According to DFT (r2SCAN), CaFe2P2 (I4/mmm) has a DOS at EF of 0.11 per eV per atom.

At the r2SCAN+rVV10 level, Y8Si3PTe3 (R-3m) shows a DOS at EF of 0.36 per eV per atom.

According to DFT (r2SCAN), Mg2Co6C (Fm-3m) has a DOS at EF of 0.57 per eV per atom.

At the DFT (r2SCAN) level, La4CoSn (C2/m) shows a DOS at EF of 0.71 per eV per atom.

At the DFT (r2SCAN) level, molybdenum diphosphide (MoP2) (Cmc21) shows a DOS at EF of 0.17 per eV per atom.

According to DFT (r2SCAN), Mg6IrPt2 (P-3m1) has a DOS at EF of 0.33 per eV per atom.

According to r2SCAN+rVV10, CsPb2HgBr8 (P-1) has a DOS at EF of 0.041 per eV per atom.

According to DFT (r2SCAN), Mg3Pt4In (I4/mmm) has a DOS at EF of 0.20 per eV per atom.